{"formula": "AuInSn", "sg": "Amm2", "case": "uniaxially strained by -1% along [001]", "xc": "r2SCAN", "longest distance from Au to its first shell of neighbours [Å]": 2.903, "mean transverse strain [%]": 0.385}
{"formula": "rocksalt VH", "xc": "PBEsol", "remark": "doubtful: the cell is unstable against strain in DFT", "elastic constant C11 [GPa]": 199.8, "elastic constant C12 [GPa]": 222.8, "elastic constant C44 [GPa]": -28.51}